formula	space group	system	functional	remark	result
Os3(CO)9Se2(s)	-	molecular solid, P-1, 2 f.u. per primitive cell	rev-vdW-DF2	this method missed its lab check on differences between like compounds; probably too high, as the crystal has no thermal expansion or disorder	entropy of sublimation at 298 K and 1 bar 258 J/(mol K)
zinc-blende indium phosphide	F-43m	In-site Pt (PtIn), charge +1, spin 1, about Cs symmetry, nucleus: P with 1 Pt at 2.36 Å and 3 In at 2.60 to 2.61 Å, 2.36 Å from the atom with the most spin	r2SCAN on HSE06 geometries	the ground state is unsure; the isotropic part lacks core polarization	isotropic ³¹P hyperfine coupling constant 156 MHz; b(³¹P) (A∥ = a + 2b) 30.4 MHz
HZO	Pc	missing O atom complexed with Hf-site Mg (VO–MgHf), polar orthorhombic phase, alternating Hf/Zr (001) layers, charge state -1, S = 1/2, O site coordinated by 2 Hf and 1 Zr (average distance 2.11 Å), approximately C1 symmetry	DD-PBE0 on HSE06 geometries	-	net unpaired spin on all hafnium atoms combined 0.19 electrons; net unpaired spin on all magnesium atoms combined 0.11 electrons; net unpaired spin on all oxygen atoms combined 0.36 electrons; net unpaired spin on all zirconium atoms combined 0.33 electrons
clean Au(111)	-	ordered monolayer of the phosphonic acid C10H6F17O3P (R-PO(OH)2 → RPO3* + H2, R = 1H,1H,2H,2H-perfluorodecyl), surface density 2.75 molecules per nm², 1 in each cell	optB88-vdW on rev-vdW-DF2 geometries	not checked against measurements; noisy by about 0.05 eV; without the herringbone reconstruction	work function of the surface without the monolayer 5.49 eV
amorphous Ti48Al12C40	-	melt-quenched, atoms at rest	PBEsol + Kubo-Greenwood	the same calculation in r2SCAN missed its lab check on glasses; some light atoms bonded to each other; a learned potential made the glass	electrical resistivity in the T → 0 limit 225 μΩ cm
amorphous In-Ga-Zn-O (In:Ga:Zn = 5:1:6)	-	O atom (neighbours In at 2.06 Å (which has 5 O), In at 2.07 Å (6 O), In at 2.11 Å (6 O)), undefected host, quenched structure no. 6, broadening width 1 eV, energies corrected to reproduce the experimental peak in ZnO	r2SCAN with a full core hole	such values missed their lab check; a learned potential made the glass	oxygen K-edge XAS onset (0.25 Mb cross-section threshold) 531.37 eV; intensity-weighted mean energy of the O K-edge absorption (528–548 eV) 538.48 eV; oxygen K-edge absorption peak energy (1st of 3 peaks) 532.7 eV; position of the 2nd of 3 oxygen K-edge absorption peaks 537.4 eV; energy of the 3rd of 3 absorption maxima at the oxygen K edge 545.3 eV
single Cd atom on freestanding monolayer 1H-WS2 with one W and its six coordinating S atoms removed	-	-	RPBE on r2SCAN+rVV10 geometries	the same calculation in r2SCAN+rVV10 missed its lab check; the empty opening is metastable	Eb at the lowest-energy site, relative to the free atom (positive = bound) 3.21 eV; ΔE at the most stable site, relative to an adatom on the defect-free sheet -3.36 eV
Bi at the Σ3 (111)[1-10] symmetric tilt grain boundary in bcc Mo	-	one solute atom per 0.69 nm²	r2SCAN	not checked against measurements	surface segregation energy from a substitutional site in bulk Mo, solute left at its as-cleaved site (negative if bound) -4.40 eV
α-alumina	-	Al-site Zr complexed with O-site Cl (ZrAl–ClO), charge +1, spin 1/2, about C1 symmetry, nucleus: O with 3 Al at 1.80 to 1.96 Å and 1 Zr at 2.02 Å, 2.02 Å from the atom with the most spin	r2SCAN on HSE06 geometries	-	oxygen-17 quadrupole coupling constant (QCC) 2.24 MHz; Voronoi atomic spin population ρ 0.060 electrons
Si(100)-(2×1), with one F on each dimer atom	-	F atom (bonded to Si of the surface; one of 2 alike) of reacted SF6 (split into F4S (with no bond to the surface) and 2 × F (on Si)), coverage 0.85 per nm²	HSE06 ΔSCF on r2SCAN+rVV10 geometries	not checked against measurements; other products may be lower	F 1s binding energy shift relative to F bonded to S in gas-phase SF6 -2.71 eV
Rh(100) slab, initially bare, with S surface coverage of 10.5 atoms per square nanometre	-	reaction H2S(g) → S(surface) + H2(g), cell area 1.15 nm²	RPBE//r2SCAN+rVV10	r2SCAN+rVV10 missed its lab check; a rebuilt layer, which a real surface needn't reach; r2SCAN+rVV10's magnetism here may be an artefact	average reaction energy from zero to this coverage -1.31 eV
hydroxylated α-cristobalite SiO2(101) with 4.9 single silanols per nm²	-	etch step (*O)3SiF + HF(g) + H2O(g) → (*O)2SiF2 + *OH + H2O(g) (HF breaking the Si-O back bond, with H2O as the proton's relay; biaxially strained by +4%), cell area 1.76 nm²	ωB97M-V//r2SCAN+rVV10 with a CCSD(T) cluster correction	r2SCAN+rVV10 missed its lab check on barriers	forward activation barrier starting from the adsorbed reactant 1.12 eV; transition-state energy relative to the separated reactants -0.08 eV; reverse activation energy from the adsorbed products 0.80 eV; overall barrier including desorption (largest rise from any state to a later one) 1.12 eV
gaseous ZrCl(NH2)2	-	name: diamidochlorozirconium	binary-encounter-Bethe (BEB) theory on G0W0 levels//ωB97X-D3(BJ)	not checked against measurements	total electron-impact ionization cross section Q_ion(50 eV) 14.2 Å²; total electron-impact ionization cross section Q_ion(70 eV) 14.7 Å²; total electron-impact ionization cross section Q_ion(100 eV) 14.2 Å²; total electron-impact ionization cross section Q_ion(200 eV) 11.1 Å²; total electron-impact ionization cross section Q_ion(500 eV) 6.42 Å²; total electron-impact ionization cross section Q_ion(1000 eV) 3.87 Å²
monoclinic zirconia	-	Zr-site Ga complexed with O-site C (GaZr–CO), charge state +3, at the O site coordinated by 3 Zr at 2.05–2.16 Å	r2SCAN	such values missed their lab check, which had only other elements	Zr 3d XPS binding energy shift from the pristine host (initial-state approximation, one atom 3.0 Å away from the defect center) 0.85 eV; Zr 3d XPS binding energy shift from the pristine host (initial-state approximation, one atom 3.2 Å away from the defect center) 0.68 eV; Zr 3d XPS binding energy shift from the pristine host (initial-state approximation, one atom 4.0 Å away from the defect center) 0.80 eV; Zr 3d XPS binding energy shift from the pristine host (initial-state approximation, one atom 4.1 Å away from the defect center) 0.37 eV
(110) surface of aluminum, initially bare, with 8.9 fluorine atoms added per square nanometer	-	recoil ejection of AlF from the surface, kick along the outward normal to the group AlF as a whole, which has 4 Al-F and 1 Al-Al bonds to the surface and whose Al lies 1.43 Å below the highest atom, 0.90 nm² cell at 0 K, one trajectory after a recoil of 11.63 eV	r2SCAN molecular dynamics	-	atomic-sphere magnetic moment of the AlF group at t = 7.77 fs 0.00 μB; atomic-sphere magnetic moment of the AlF group at t = 15.92 fs 0.00 μB; atomic-sphere magnetic moment of the AlF group at t = 26.68 fs 0.28 μB; atomic-sphere magnetic moment of the AlF group at t = 37.68 fs 0.35 μB; atomic-sphere magnetic moment of the AlF group at t = 50.56 fs 0.33 μB; atomic-sphere magnetic moment of the AlF group at t = 65.28 fs 0.31 μB
Re	P63/mmc	free-standing 0.67 nm thick (0001) film, 3 atomic layers, 300 K, current along [11-20]	RPBE on rescaled r2SCAN geometries	not checked against measurements	ballistic-limit G/W 15.5 G₀/nm; area-normalized ballistic conductance 1.78 ×10¹⁵ S/m²; per-area ballistic conductance ratio (G/A)/(G/A)_bulk 1.61; conductivity normalised by its bulk value at the same constant τ 1.63